Compound	System	Functional	Remark	Result
dissociation of adsorbed CH2CH2CHC into adsorbed CHCH2CHC and H on Ir(211)	-	harmonic transition-state theory on r2SCAN+rVV10//rev-vdW-DF2	the same calculation in rev-vdW-DF2 missed its lab check on barriers	log10 of the forward rate constant in s⁻¹ (200 °C) 10.2; log10 of the forward rate constant in s⁻¹ (300 °C) 10.7; log10 of the forward rate constant in s⁻¹ (400 °C) 11.0; log10 of the backward rate constant in s⁻¹ (300 °C, per site at unit coverages) 6.8
CH2OH(ads) → CH2(ads) + OH(ads) on hexagonal MoSi2(10-11) (Si termination)	-	harmonic transition-state theory on rev-vdW-DF2	this method missed its lab check on barriers; the surface itself rearranges	log10 of the forward rate constant in s⁻¹ (200 °C) 6.2; log10 of the forward rate constant in s⁻¹ (300 °C) 7.5; log10 of the forward rate constant in s⁻¹ (400 °C) 8.5
the reaction Ru(Me-amd)2* → Ru(CH3NC(CH2)NCH3)(Me-amd)* + H* on Ru(10-11)	Me-amd: N,N'-dimethylacetamidinate	harmonic transition-state theory on optB88-vdW//rev-vdW-DF2	the same calculation in rev-vdW-DF2 missed its lab check on barriers	log10 of the forward rate constant in s⁻¹ (200 °C) 10.5; log10 of the forward rate constant in s⁻¹ (300 °C) 10.9; log10 of the forward rate constant in s⁻¹ (400 °C) 11.2; log10 of the backward rate constant in s⁻¹ (300 °C, per site at unit coverages) 6.6
dissociation of adsorbed CH3 into adsorbed CH2 and H on Mo(111)	-	harmonic transition-state theory on RPBE//rev-vdW-DF2	-	log10 of the forward rate constant in s⁻¹ (200 °C) 6.0; log10 of the forward rate constant in s⁻¹ (300 °C) 7.2; log10 of the forward rate constant in s⁻¹ (400 °C) 8.0; log10 of the backward rate constant in s⁻¹ (300 °C, per site at unit coverages) 5.5
elementary step Mo(NH)Br* + H* → Mo(NH)* + HBr* on β-Mo2N(001) with mixed Mo/N termination	-	harmonic transition-state theory on RPBE//rev-vdW-DF2	probably too high; only an estimate, as no saddle converged	log10 of the forward rate constant in s⁻¹ (200 °C, per site at unit coverages) -15.4; log10 of the forward rate constant in s⁻¹ (300 °C, per site at unit coverages) -10.1; log10 of the forward rate constant in s⁻¹ (400 °C, per site at unit coverages) -6.4
splitting of chemisorbed SiFN(CH3)2 into adsorbed SiN(CH3)2 and a fluorine adatom on Si-terminated NiSi2(111)	-	harmonic transition-state theory on rev-vdW-DF2	this method missed its lab check on barriers	log10 of the forward rate constant in s⁻¹ (200 °C) 4.0; log10 of the forward rate constant in s⁻¹ (300 °C) 5.8; log10 of the forward rate constant in s⁻¹ (400 °C) 7.1; log10 of the backward rate constant in s⁻¹ (300 °C, per site at unit coverages) 4.1
reaction Rh(cod)(Cp)* → Rh(cyclo[CH2CH2CHCHCH2CHCHCH])(Cp)* + H* on Rh(111) precovered with 7.6 O per nm²	1.57 nm² cell, cod: 1,5-cyclooctadiene	harmonic transition-state theory on RPBE//rev-vdW-DF2	the layer rearranges into a higher form than its reference, and a lower one may exist; the search may have missed a lower arrangement of the layer; may be too fast, as any rise to the separated fragments isn't counted; the reactant is unbound in this method, so this means little	log10 of the forward rate constant in s⁻¹ (200 °C) 7.5; log10 of the forward rate constant in s⁻¹ (300 °C) 8.6; log10 of the forward rate constant in s⁻¹ (400 °C) 9.3
the reaction NH3* + Br* → NH2* + HBr* on Si-terminated ZrSi2(021) (axes c < a < b)	-	harmonic transition-state theory on RPBE//rev-vdW-DF2	-	log10 of the forward rate constant in s⁻¹ (200 °C, per site at unit coverages) -0.9; log10 of the forward rate constant in s⁻¹ (300 °C, per site at unit coverages) 1.5; log10 of the forward rate constant in s⁻¹ (400 °C, per site at unit coverages) 3.2; log10 of the backward rate constant in s⁻¹ (300 °C, per site at unit coverages) 8.7
bond scission in CH2NH* to give CH2* and NH* on the N-terminated ε-TaN(10-11) slab	-	harmonic transition-state theory on rev-vdW-DF2	this method missed its lab check on barriers	log10 of the forward rate constant in s⁻¹ (200 °C) -0.5; log10 of the forward rate constant in s⁻¹ (300 °C) 1.9; log10 of the forward rate constant in s⁻¹ (400 °C) 3.7; log10 of the backward rate constant in s⁻¹ (300 °C, per site at unit coverages) -5.8; log10 of the reaction probability per collision from the gas (300 °C) 0.0
the reaction CH2CHCH2* → CH2CHCH* + H* on Al/Ni-terminated NiAl(110)	-	harmonic transition-state theory on r2SCAN+rVV10//rev-vdW-DF2	the same calculation in rev-vdW-DF2 missed its lab check on barriers	log10 of the forward rate constant in s⁻¹ (200 °C) 5.6; log10 of the forward rate constant in s⁻¹ (300 °C) 6.8; log10 of the forward rate constant in s⁻¹ (400 °C) 7.7; log10 of the backward rate constant in s⁻¹ (300 °C, per site at unit coverages) 6.1
reaction Ni(CH2CCH2)(Cp)* → Ni(Cp)* + CH2CCH2* on Ni-terminated δ-Ni2Si(100) (axes b < a < c)	-	harmonic transition-state theory on optB88-vdW//rev-vdW-DF2	the same calculation in rev-vdW-DF2 missed its lab check on barriers	log10 of the forward rate constant in s⁻¹ (200 °C) 8.9; log10 of the forward rate constant in s⁻¹ (300 °C) 9.6; log10 of the forward rate constant in s⁻¹ (400 °C) 10.1; log10 of the backward rate constant in s⁻¹ (300 °C, per site at unit coverages) 8.2
elementary step *CHCHC → *CCHC + *H on the Si/Ti-terminated (131) facet of TiSi2 (C54 structure, a < b < c)	-	harmonic transition-state theory on r2SCAN+rVV10//rev-vdW-DF2	the same calculation in rev-vdW-DF2 missed its lab check on barriers	log10 of the forward rate constant in s⁻¹ (200 °C) 3.4; log10 of the forward rate constant in s⁻¹ (300 °C) 5.1; log10 of the forward rate constant in s⁻¹ (400 °C) 6.3; log10 of the backward rate constant in s⁻¹ (300 °C, per site at unit coverages) 7.2
reaction AlCpI* → Al(Cp)* + I* on Al-terminated Al3Ta(110)	-	harmonic transition-state theory on r2SCAN+rVV10//rev-vdW-DF2	the same calculation in rev-vdW-DF2 missed its lab check on barriers	log10 of the forward rate constant in s⁻¹ (200 °C) 10.0; log10 of the forward rate constant in s⁻¹ (300 °C) 10.5; log10 of the forward rate constant in s⁻¹ (400 °C) 10.8; log10 of the backward rate constant in s⁻¹ (300 °C, per site at unit coverages) 12.8
the reaction TiBr4* + H* → TiBr3* + HBr* on Al-terminated γ-TiAl(110)	-	harmonic transition-state theory on r2SCAN+rVV10//rev-vdW-DF2	the same calculation in rev-vdW-DF2 missed its lab check on barriers; only an estimate, as no saddle converged; the slab's lower magnetic state isn't used	log10 of the forward rate constant in s⁻¹ (200 °C, per site at unit coverages) -8.8; log10 of the forward rate constant in s⁻¹ (300 °C, per site at unit coverages) -4.7; log10 of the forward rate constant in s⁻¹ (400 °C, per site at unit coverages) -1.8
the reaction CCCCC* → CCCC* + C* on Si-terminated Mo3Si(110)	-	harmonic transition-state theory on r2SCAN+rVV10//rev-vdW-DF2	the same calculation in rev-vdW-DF2 missed its lab check on barriers; the barrier may be far too high, as the path may not begin at the reactant's lowest pose	log10 of the forward rate constant in s⁻¹ (200 °C) -3.2; log10 of the forward rate constant in s⁻¹ (300 °C) -0.4; log10 of the forward rate constant in s⁻¹ (400 °C) 1.6; log10 of the backward rate constant in s⁻¹ (300 °C, per site at unit coverages) 8.6
surface reaction AlH(CH3)2_ads → AlH(CH3)_ads + CH3_ads at the Al/Sc-terminated (111) surface of Al3Sc	-	harmonic transition-state theory on rev-vdW-DF2	this method missed its lab check on barriers	log10 of the forward rate constant in s⁻¹ (200 °C) 7.7; log10 of the forward rate constant in s⁻¹ (300 °C) 8.6; log10 of the forward rate constant in s⁻¹ (400 °C) 9.2; log10 of the backward rate constant in s⁻¹ (300 °C, per site at unit coverages) 7.2; log10 of the reaction probability per collision from the gas (300 °C) 0.0